crystal	space group	theory	remark	lead of parallel spins over the best other order [meV per magnetic atom]
Ba4MnO5	Pmmn	r²SCAN	-	-80
NiTcO3	R-3	r2SCAN+rVV10	the magnetic order is undecided	-228